Simulation summary

| Crystal | Case | Functional | Remark | top zone-centre optical mode [cm^-1] |
|---|---|---|---|---|
| cooperite (PtS) | -4.5% biaxial strain in (100), no Poisson relaxation | GFN1-xTB (tight binding) | without LO-TO splitting | 466 |